DFT results

[r2SCAN meta-GGA] orthorhombic CuIrLaCa [Amm2, orthorhombic]: permittivity at 633 nm (ε1) = 1.3, permittivity at 633 nm (ε2) = 18
[r2SCAN meta-GGA] tetragonal TiScGe [P4/nmm, tetragonal]: quadrupole coupling size (Ti) = 2.16 MHz, highest NQR line (Ti) = 0.437 MHz, field gradient Vzz (Ge) = -0.52 ×10²¹ V/m², field gradient's asymmetry (Ge) = 0.54, quadrupole coupling size (Ge) = 2.47 MHz, highest NQR line (Ge) = 0.401 MHz
[r2SCAN meta-GGA] CoRh2Zn [P4/mmm]: elastic constant (C11) = 275 GPa, elastic constant (C12) = 176 GPa, elastic constant (C13) = 171 GPa, elastic constant (C33) = 274 GPa, elastic constant (C44) = 118 GPa, elastic constant (C66) = 126 GPa
[r²SCAN+U] monoclinic TiMn3MgO8 [Cm, monoclinic]: volume = 11.3 Å³/atom